Simulation summary

With HSE06@PBE, we obtain for KInTe2 (I4/mcm) a calculated band gap of 1.70 eV.

With PBEsol, we obtain for a (0001)-oriented In₃Ni₂ surface (P3̄m1, #164) (21.5 Å thick film) an average DOS within approximately ±0.2 eV of the Fermi level of 0.376 states/eV per atom.

Calculations on the Cl(Se) defect (site 4 of 4) in Se₄TaW (P3̄m1, #164) (1/24 substitution) with LDA yield an average DOS within approximately ±0.4 eV of the Fermi level of 0.340 states/eV per atom.

Calculations on a (110)-oriented Au₄Mn surface (I4/m, #87) (4.6 Å thick film) with PBEsol yield an average DOS within approximately ±0.2 eV of the Fermi level of 0.329 states/eV per atom, a spin polarization near the Fermi level of -11.48 % and a largest single-site spin moment (m_max) of 3.938 Bohr magnetons.